## La438 (space group Fmmm), Cl-on-O substitution (site 1 of 3), 1/16 substitution
PBEsol results
density of states within about 0.4 eV of the Fermi level: 0.256 states/eV per atom
spin polarisation near the Fermi level: -20.78 %
largest spin moment on one atom: 0.414 μB

## ScZr2As (space group Cmcm), P-on-As substitution, 1/6 substitution
HSE06 results
density of states within about 0.4 eV of the Fermi level: 0.626 states/eV per atom

## Pd3Au2In3 (space group P63/mcm), Ag substituting for Au, 1 in 8
r2SCAN results
density of states within about 0.4 eV of the Fermi level: 0.409 states/eV per atom

## Sr3Pt7Zn2 (space group C2/m), In-on-Zn substitution, 1/6 substitution
r2SCAN results
density of states within about 0.4 eV of the Fermi level: 0.433 states/eV per atom

## TaIr2 (space group P-1)
r2SCAN results
density of states within about 0.4 eV of the Fermi level: 0.560 states/eV per atom

## SrPtGa (space group P63/mmc)
LDA results
density of states within about 0.4 eV of the Fermi level: 0.567 states/eV per atom

## CaY2Au2ZnIn3 (space group Imm2)
r2SCAN results
density of states within about 0.4 eV of the Fermi level: 0.392 states/eV per atom

## HfZrZn4 (space group F-43m), Y-on-Hf substitution, 1/4 substitution
r2SCAN-L results
density of states within about 0.4 eV of the Fermi level: 0.928 states/eV per atom